isolated slab with 8 metal-atom layers built from bulk P21/c Hf0.5Zr0.5O2 in the (011) orientation, Hf and Zr in alternate planes, with 3 × (O replaced by 2 F) on each face per 38 Å² cell
functional: LDA on r2SCAN+rVV10 geometries
remark: not checked against measurements
magnitude of the difference between its faces' vacuum levels: 0.00 eV